LDA gives wurtzite GaN with In on 33.3% of the cation sites ((0001) film at +3% biaxial strain, one quasi-random Ga32In16N48 cell, uniform polarization reversal through the layered hexagonal structure) (remark: not checked against measurements) a switching barrier of 382.9 meV per formula unit, an energy of the reversed state relative to the start, with the dopants left in place of 0.2 meV per formula unit and a spontaneous polarization (half the charge switched along c) of 114.9 μC/cm². harmonic transition-state theory on optB88-vdW//rev-vdW-DF2 gives the elementary step cyclo[C(CHCH)CHCHCHCH]* + O* -> cyclo[C(CCH)CHCHCHCH]* + OH* on the Mo(110) surface (remark: the same calculation in rev-vdW-DF2 missed its lab check on barriers) a log10 of the forward rate constant in s⁻¹ (200 °C, per site at unit coverages) of -5.4, a log10 of the forward rate constant in s⁻¹ (300 °C, per site at unit coverages) of -2.1, a log10 of the forward rate constant in s⁻¹ (400 °C, per site at unit coverages) of 0.2 and a log10 of the backward rate constant in s⁻¹ (300 °C, per site at unit coverages) of 4.5. transition-state theory on ωB97M-V//r2SCAN+rVV10 gives pentakis(dimethylamido)tantalum adsorbed on amorphous SiO2 with 4.1 OH/nm² (1.45 nm² surface unit cell, gas-phase pressure of 10 Pa) (remark: not checked against measurements; one patch of a glass that a learned potential made; the slab has a lower form) a log10 of the equilibrium fractional coverage by the intact molecule, ignoring reactions (250 °C) of -4.8. r2SCAN gives a Ga atom (bonded to 5 O; 3.88 Å from the defect) at an O vacancy (charge +2; the missing O was bonded to 3 Ga; nearest metals Ga at 2.5 Å, Ga at 2.6 Å, Ga at 2.8 Å, Zn at 3.5 Å and Ga at 3.6 Å) in amorphous In-Ga-Zn-O (In:Ga:Zn = 1:2:1) (remark: such values missed their lab check; a learned potential made the glass; includes a lasting rearrangement of the glass) a quadrupole coupling C_Q of ⁷¹Ga of -11.2 MHz and a field-gradient asymmetry η of 0.71. RPBE//rev-vdW-DF2 gives the reaction Ru(EtCp)(dmpd)* → Ru(dmpd)* + (EtCp)* on Ru(10-15) (dmpd: 2,4-dimethylpentadienyl) (remark: DFT didn't follow the whole path; an earlier saddle may be higher) an activation barrier from the adsorbed reactant of 0.44 eV and an energy of the transition state relative to the gas-phase reactant of -1.10 eV. RPBE//r2SCAN+rVV10 gives the reaction Sn (second layer) + Si (top layer) → Sn (top layer) + Si (second layer) (direct exchange between the top two layers; the two bonded atoms swap places directly, with no adatom or vacancy to help) on clean silicon (001) 2×1 surface under an equibiaxial in-plane strain of +1.5% (2.44 nm² surface cell) (remark: not checked against measurements; a bare dimer is flat rather than buckled in some state; on this stretched face a flat dimer may be lower) an activation barrier of 1.01 eV and a reverse barrier (from an intermediate) of 1.49 eV. binary-encounter-Bethe (BEB) theory on Hartree-Fock orbitals with an ωB97M-V threshold gives gaseous RuOF3 (name: trifluorooxoruthenium) (remark: not checked against measurements; Hartree-Fock's electronic state may differ from DFT's) a total electron-impact ionization cross section at 12 eV of 0.0114 Å², a total electron-impact ionization cross section at 15 eV of 0.0874 Å², a total electron-impact ionization cross section at 20 eV of 0.730 Å², a total electron-impact ionization cross section at 30 eV of 3.05 Å², a total electron-impact ionization cross section at 50 eV of 5.69 Å² and a total electron-impact ionization cross section at 70 eV of 6.86 Å². r2SCAN gives the N vacancy at the inversion domain boundary of the type IDB* on (10-10) in GaN [P63mc] (charge +1) (remark: not checked against measurements) a segregation energy (on the site nearest the fault plane, negative if bound) of -0.254 eV. r2SCAN gives P substituting for Ru at the coincidence interface of RuAl(110) with Si-terminated 3C-SiC(111) (on the most strongly compressed Ru site, 1.64 nm²/solute, 13:20 matched surface cells, rotated 16.1°, SiC strained by 0.8%/-1.3%) (remark: not checked against measurements; an idealized interface, with no sites tried inside the SiC; the host has moments that may be an artifact) a segregation energy from a substitutional site in bulk RuAl (negative if bound) of -0.07 eV. ωB97M-V//ωB97X-D3(BJ) gives the gas-phase ligand-exchange reaction TiBr4 + SiH2I2 → TiBr3I + SiH2BrI (remark: not checked against measurements) a reaction enthalpy at 298 K of 2.0 kJ/mol, a Gibbs energy of reaction at 100 °C and 1 bar of -3.9 kJ/mol, a Gibbs energy of reaction at 200 °C and 1 bar of -5.4 kJ/mol, a Gibbs energy of reaction at 300 °C and 1 bar of -6.8 kJ/mol and a Gibbs energy of reaction at 400 °C and 1 bar of -8.3 kJ/mol. HSE06 ΔSCF on r2SCAN geometries predicts that a Ga atom (neighbours O at 1.81, 1.83, 1.84 and 1.87 Å; nearest metal Zn at 2.71 Å) in low-density amorphous InGaZnO4 (5.24 g/cm³) (undefected host, quenched structure no. 4) (remark: not checked against measurements; a learned potential made the glass) has a core-level Ga 2p binding-energy shift (relative to its element's mean in the defect-free film) of 0.00 eV. rev-vdW-DF2 gives CH2C_ads on nickel (111) (remark: this method missed its lab check) a formation energy (against CH4(g) and H2(g)) of 2.02 eV.